First-principles data

DFT (r2SCAN) gives Sc2TiIr5B2 (#127) a volume of 13.6 Å^3/atom.
DFT (r2SCAN) predicts that Nb5In2 (#12) has a volume of 19.0 Å^3/atom.
DFT (r2SCAN) gives Y4(Te4O10)(SO4)4 (P-1) a volume of 15.1 Å^3/atom.
DFT (r2SCAN) predicts that AgZn4Al5 (#12) has a volume of 15.6 Å^3/atom.
DFT (r2SCAN) gives Ag2AuF3 (#12) a volume of 15.3 Å^3/atom.
DFT (r2SCAN) gives Zr2Rh2BiSb (#6) a volume of 21.4 Å^3/atom.
DFT (r2SCAN) predicts that TaPd4Pt (#12) has a volume of 15.2 Å^3/atom.
DFT (r2SCAN) predicts that BaPtSn4 (#63) has a volume of 26.8 Å^3/atom.
DFT (r2SCAN) gives Sr2IrTaO6 (#225) a volume of 12.7 Å^3/atom.
DFT (r2SCAN) gives Ca2Ni4InAs3 (#115) a volume of 16.8 Å^3/atom.
DFT (r2SCAN) gives Y4Ga5Ge2 (#10) a volume of 21.5 Å^3/atom.
DFT (r2SCAN) predicts that YHf2N3 (Immm) has a volume of 12.4 Å^3/atom.
DFT (r2SCAN) gives NaGaH3 (#14) a volume of 14.2 Å^3/atom.
DFT (r2SCAN) gives CrPt9Zn2 (P4/mmm) a volume of 14.8 Å^3/atom.
r2SCAN+rVV10 predicts that Rb2U3S6 (#12) has a volume of 30.6 Å^3/atom.
DFT (r2SCAN) predicts that MnFeB2 (#26) has a volume of 8.3 Å^3/atom.
DFT (r2SCAN) gives CaPt2Zn9 (#141) a volume of 15.9 Å^3/atom.
DFT (r2SCAN) gives CuZnGaF6 (#163) a volume of 11.9 Å^3/atom.
r2SCAN+rVV10 predicts that CsBa2PaS5 (Immm) has a volume of 32.9 Å^3/atom.
DFT (r2SCAN) gives Y8CSe3S3 (R-3m) a volume of 23.3 Å^3/atom.
r2SCAN+rVV10 predicts that Ga2Te3 (#14) has a volume of 32.7 Å^3/atom.
r2SCAN+rVV10 predicts that KAg2IBr8 (#2) has a volume of 31.8 Å^3/atom.
DFT (r2SCAN) predicts that Ba2MgO2Cl2 (I4/mmm) has a volume of 20.4 Å^3/atom.
DFT (r2SCAN) gives Mo5Ge3C (P63/mcm) a volume of 14.0 Å^3/atom.